First-principles data

crystal & system & functional & remark & ¹⁷O NMR quadrupolar coupling parameter C_Q [MHz] & quadrupolar asymmetry parameter η_Q \\
\hline
underdense amorphous InGaZnO4 of density 5.24 g/cm³ & O atom (bonded to 1 In and 2 Ga; 2.66 Å from the defect) at an O vacancy holding one H (charge -1; as H on metal; the missing O was bonded to 2 Ga and 1 Zn; nearest metals Ga at 2.0 Å, Ga at 2.2 Å, In at 2.6 Å, Zn at 2.6 Å and Ga at 3.3 Å) & r²SCAN & such values missed their lab check; a learned potential made the glass; it may ionize in a larger cell; metals trap two of the electrons, and in HSE06 such forms are almost never as stable as charge +1 & 5.24 & 0.29 \\